Computed values

ωB97M-V/C-PCM//B3LYP-D4 with no outer waters and a literature proton hydration energy predicts that the aqueous half-reaction [MnO3(OH)] + e⁻ ⇌ [MnO3(OH)]⁻ (remark: the same calculation in ωB97M-V/SMD missed its lab check) has a standard-state reduction potential referenced to SHE of 2.10 V.

transition-state theory on r²SCAN-D4//PBE0-D3(BJ) predicts that the gas-phase reaction AlH2(NiPr2) → AlH + HNiPr2 (remark: not checked against measurements; the program warned about an electronic state) has a log10 of the first-order rate coefficient at the high-pressure limit, in s⁻¹, at 200 °C of -14.8, a log10 of the first-order rate coefficient at the high-pressure limit, in s⁻¹, at 300 °C of -9.8 and a log10 of the first-order rate coefficient at the high-pressure limit, in s⁻¹, at 400 °C of -6.4.

r²SCAN-D4//ωB97X-D3(BJ) gives the gas-phase reaction e + RuF3(NH2) → NH2⁺ + RuF3 + 2e (remark: not checked against measurements; a ground state's spin is unsure) a thermochemical threshold at 0 K of 13.83 eV.

optB88-vdW//rev-vdW-DF2 gives the reaction SiH2Cl2* → SiH2Cl* + Cl* on Si-terminated CoSi2(111) precovered with 6.3 CH2CHCH2 per nm² (simulation cell of 1.12 nm² in the surface plane) (remark: the same calculation in rev-vdW-DF2 missed its lab check on clean surfaces' barriers; the layer rearranges into a higher form than its reference, and a lower one may exist; the search may have missed a lower arrangement of the layer; only an estimate, as no saddle converged) an energy of the activated complex relative to the reactant in the gas phase of 6.45 eV.